Computed values

Mn5Co (space group P-62m) by PET-OMat-S (machine-learned potential) → cell volume per atom 10.6 Å³ per atom
InSb5Te9 (space group P3m1), Si substituting for Sb (site 4 of 5), 6.67% Si by MN15 (remark: doubtful) → calculated widest gap in the density of states around E_F 0.229 eV, calculated electronic gap between occupied and empty levels 0.000 eV, total spin moment m_s of the cell 0.500 μ_B, maximum local spin moment 0.039 μ_B